First-principles data

1. orthorhombic W2In2PSi (space group Amm2): PBE+D3(BJ) atomic volume 18.5 Å³/atom
2. cubic Au4NBr (space group P-43m): LDA atomic volume 21.9 Å³/atom
3. tetragonal Pb2HfTiO6 (space group P4/mmm): GGA-PBEsol atomic volume 13.1 Å³/atom
4. monoclinic Mg3Cd4SeTe6 (space group Cm), +2% biaxial strain parallel to (001): GGA-PBEsol atomic volume 33.1 Å³/atom
5. trigonal Ga2AlN3 (space group P3m1), +2% biaxial strain parallel to (0001): GGA-PBE atomic volume 11.8 Å³/atom
6. hexagonal BeAl (space group P-6m2), pressurized to 12 GPa: rev-vdW-DF2 atomic volume 11.5 Å³/atom
7. hexagonal La7Pt3 (space group P63mc): MACE-MPA-0 (machine-learned potential) atomic volume 31.1 Å³/atom
8. cubic Ni2GaAl (space group Fm-3m): GGA-PBEsol atomic volume 11.8 Å³/atom
9. cubic VFe2Al (space group Fm-3m), -3% uniaxial strain parallel to [001]: GGA-PBEsol atomic volume 11.0 Å³/atom
10. NaLiTa2O6 (space group R32): MACE-MPA-0 (machine-learned potential) atomic volume 11.6 Å³/atom
11. In3GaPSb3 (space group Pmm2), +2.25% biaxial strain in the (001) plane: PBEsol+D3 atomic volume 31.1 Å³/atom
12. tetragonal CaCdSn2 (space group P4/mmm): revTPSS atomic volume 24.8 Å³/atom